Computed values

orthorhombic Ti3SnO8 (Immm) | B3LYP | formation energy from the elements -2.89 eV/atom
orthorhombic AlCl3 (Fddd) | HSE06 | computed band-gap energy 6.53 eV